{"formula": "InGaZnO4 in a low-density amorphous state at 5.53 g/cm³", "case": "In atom (bonded to 5 O; 2.84 Å from the defect) at interstitial H (charge +1; as a hydroxyl; nearest metals Ga at 2.3 Å, In at 2.8 Å, In at 2.9 Å, In at 3.2 Å and In at 3.3 Å)", "xc": "r2SCAN meta-GGA", "remark": "such values missed their lab check, which had only other elements; a learned potential made the glass; the sign means little, as η is near 1", "C_Q (e²qQ/h) of ¹¹⁵In [MHz]": 112, "electric-field-gradient (EFG) asymmetry η": 0.91}
{"formula": "amorphous In-Ga-Zn-O (In:Ga:Zn = 2:1:1)", "case": "In atom (bonded to 6 O; to 5 O without the defect; 2.76 Å from the defect) at interstitial H (charge -1; as a hydroxyl; nearest metals In at 2.8 Å, In at 2.8 Å, In at 2.9 Å, In at 3.0 Å and In at 3.1 Å)", "xc": "r2SCAN meta-GGA", "remark": "such values missed their lab check, which had only other elements; a learned potential made the glass; it may ionize in a larger cell; metals trap two of the electrons, and in HSE06 such forms are almost never as stable as charge +1; includes a lasting rearrangement of the glass", "C_Q (e²qQ/h) of ¹¹⁵In [MHz]": -322, "electric-field-gradient (EFG) asymmetry η": 0.64}